{"formula": "orthorhombic ordered Ba0.5Ca1.5Ge(1 1 0) surface", "sg": "Pmc2_1", "case": "8.6 Å thick film", "xc": "HISS+SOC", "computed smallest direct gap [eV]": 0.511}
{"formula": "orthorhombic ordered Sn0.5Ge0.5O2", "sg": "Pmmm", "xc": "HSE03", "computed smallest direct gap [eV]": 2.560}
{"formula": "CoCl3", "sg": "P-31m", "case": "sheet, 2 layers", "xc": "rVV10", "computed smallest direct gap [eV]": 1.081}
{"formula": "rhombohedral cesium actinium sulfide CsAcS2(11-20) surface", "sg": "R-3m", "case": "6.6 Å thick film", "xc": "HLE17", "computed smallest direct gap [eV]": 2.642}
{"formula": "trigonal GaAl2BP4(11-20) surface", "sg": "P3m1", "case": "5.5 Å thick film", "xc": "HSE03", "computed smallest direct gap [eV]": 0.945}
{"formula": "BaAgBi", "sg": "P4/nmm", "case": "(100) surface, 10.0 Å film", "xc": "DFT-HSE06", "computed smallest direct gap [eV]": 0.437}
{"formula": "rhombohedral bismuth gallium oxide BiGaO3(11-20) surface", "sg": "R-3", "case": "10.3 Å thick film", "xc": "DFT-HSE06", "computed smallest direct gap [eV]": 4.327}
{"formula": "tetragonal AgZn2BO4(1 0 0) surface", "sg": "I-42m", "case": "7.1 Å thick film", "xc": "DFT-PBEsol", "computed smallest direct gap [eV]": 0.807}
{"formula": "barium aluminum tin hydride BaAlSnH", "case": "(11-20) slab, ~11 Å thick, indexed on the ordered crystal's axes", "xc": "HISS", "computed smallest direct gap [eV]": 0.984}
{"formula": "TlCdSbBr6", "sg": "P312", "xc": "DFT (LDA)", "computed smallest direct gap [eV]": 2.586}
{"formula": "trigonal ScBN2(11-20) surface", "sg": "P3m1", "case": "9.1 Å thick film", "xc": "DFT-r2SCAN", "computed smallest direct gap [eV]": 1.317}
{"formula": "orthorhombic beryllium mercury zinc sulfide BeHgZnS3(1 0 0) surface", "sg": "Imm2", "case": "7.4 Å thick film", "xc": "DFT-HSE06", "computed smallest direct gap [eV]": 2.285}
{"formula": "monoclinic Ga4NP2As(0 1 0) surface", "sg": "Cm", "case": "9.3 Å thick film", "xc": "DFT-HSE06", "computed smallest direct gap [eV]": 1.914}
{"formula": "trigonal AgInP2Se6", "sg": "P-31c", "case": "two-dimensional crystal, 2 ML", "xc": "HSE06+D3", "computed smallest direct gap [eV]": 1.965}
{"formula": "orthorhombic sodium lithium telluride NaLiTe(1 0 0) surface", "sg": "Pnma", "case": "11.4 Å thick film", "xc": "DFT-HSE06", "computed smallest direct gap [eV]": 2.450}
{"formula": "orthorhombic Cd2OSe(1 1 0) surface", "sg": "Cmc2_1", "case": "7.2 Å thick film", "xc": "HSEsol", "remark": "doubtful: the cells may differ in a second way, such as a distortion that only some of them made, so their differences needn't come from the stated change", "computed smallest direct gap [eV]": 2.109}